compound  system  method  remark  change in Gibbs energy on reaction at 25 °C [kJ/mol]
reaction H2O + SiH(OH)3 → Si(OH)4 + H2 in aqueous solution  purely implicit solvation in pure water, undissociated molecules at 1 M  r2SCAN-D4/SMD//B3LYP-D4  checked against only a few measurements  -95.5
solution-phase reaction NH2OH + Al(OH)2(NHAl(OH)2(H2O))(H2O) → Al(OH)2(ONH2)(H2O) + Al(OH)2(NH2)(H2O) (H2O solvent)  purely implicit solvation in pure water, undissociated molecules at 1 M  DLPNO-CCSD(T)/CBS//B3LYP-D4 plus ωB97M-V/SMD solvation  checked against only a few measurements  -60.1
reaction Cl2 + GeH2(GeH3)2 → HCl + GeHCl(GeH3)2 in aqueous solution  purely implicit solvation in pure water, undissociated molecules at 1 M  LC-ωPBE-D3(BJ)/SMD//B3LYP-D4  checked against only a few measurements  -266.7
the aqueous reaction HCl + Sn(OH)2(CH3)(OSn(OH)2(CH3)) → SnCl(OH)2(CH3) + Sn(OH)3(CH3)  undissociated molecules at 1 mol/L in pure water, no explicit solvent  DLPNO-CCSD(T)/CBS//B3LYP-D4 plus ωB97M-V/SMD solvation  checked against only a few measurements  -68.9